First-principles data

Within LAK ΔSCF on r2SCAN geometries, the O atom (of those within 4 Å) whose 1s level changes most at an O vacancy (charge 0) in a-In–Ga–Zn–O with cation ratio In:Ga:Zn = 1:1:4 (remark: not checked against measurements; a learned potential made the glass; some sites may ionize in a larger cell; some sites include a lasting rearrangement of the glass) is found to have a core-level O 1s binding-energy shift (relative to its element's mean in the defect-free film, mean over the 3 sites where it's bonded to 1 In, 1 Ga and 2 Zn) of 0.06 eV and a core-level O 1s binding-energy shift (relative to its element's mean in the defect-free film, mean over the 5 sites where it's bonded to 4 Zn) of -0.05 eV.

Within r²SCAN, Au diffusion in fcc Ir (bulk) (remark: this method missed its lab check) is found to have a migration barrier of the pair of substitutional Au and a vacancy on Ir sites of 2.63 eV.

An O atom (bonded to 1 Ga and 2 Zn; 3.58 Å from the defect) at interstitial H (charge +1; as a hydroxyl; nearest metals Ga at 2.4 Å, Zn at 2.4 Å, Ga at 2.6 Å, Ga at 3.1 Å and Ga at 3.3 Å) in gallium zinc oxide (amorphous, 2 Ga per 1 Zn) was studied in r²SCAN (remark: such values missed their lab check; a learned potential made the glass), where its quadrupole coupling C_Q of ¹⁷O equals 5.37 MHz and its field-gradient asymmetry η equals 0.59.

Within r²SCAN, C on O's site next to Sr on Hf's site in HfO2 [Pca21] (charge +1, at a 3-fold site of O, C1 symmetry) is found to have a mean distance from C to 2 O neighbours (for the defect's C) of 1.401 Å and a net spin moment of 1 μB.

Within optB86b-vdW on r2SCAN geometries, dissolved Ir in ZrN [Fm-3m] (rich limits set by the pure elements or spontaneous vacancies, ignoring other compounds) (remark: the same calculation in r2SCAN missed its lab check) is found to have an equilibrium activation energy of diffusion by Zr vacancies, from its most stable site (Zr-rich) of 7.80 eV, an equilibrium activation energy of diffusion by N vacancies, from its most stable site (Zr-rich) of 3.41 eV, an equilibrium activation energy of diffusion by Zr vacancies, from its most stable site (N-rich) of 2.50 eV and an equilibrium activation energy of diffusion by N vacancies, from its most stable site (N-rich) of 9.38 eV.

the oxidation of the Si–H bond in the silicon cluster model SiH₂(SiH₃)–H by peracetic acid in water (3 further explicit waters, etchant at 1 mol/L, an alternative to the lowest path found, multistep oxidation) was studied in DLPNO-CCSD(T)/CBS//B3LYP-D4 plus ωB97M-V/SMD solvation (remark: this method missed its lab check), where its Gibbs energy barrier at 25 °C (largest rise from the reactants or any minimum reached first) equals 145.8 kJ/mol.

A knocked-on silicon atom in silicon nitride (β-Si3N4 structure, bonded to 4 N, 182-atom cell at 0 K, kicked along [-0.54 0.06 0.49 -1], 34° from pointing at a bonded neighbour, on a line that passes 0.3 Å from the Si atom 3.0 Å ahead, one trajectory after a recoil of 97.2 eV) was studied in r2SCAN molecular dynamics (remark: there may be one vacancy fewer), where its number of vacant N sites left equals 1 and its number of vacant Si sites left equals 1.

Within transition-state theory on PBEsol with r2SCAN+rVV10's prefactor, a single Au adatom on Cu(111) under 3% of biaxial tension (remark: not checked against measurements; only a scale, as the barrier is under 3 kT) is found to have a rate per path of hopping in the easiest direction (25 °C) of 6.7e+10 s⁻¹, a rate per path of hopping in the easiest direction (100 °C) of 1.2e+11 s⁻¹, a rate per path of hopping in the easiest direction (250 °C) of 2.3e+11 s⁻¹ and a rate per path of hopping in the easiest direction (400 °C) of 3.4e+11 s⁻¹.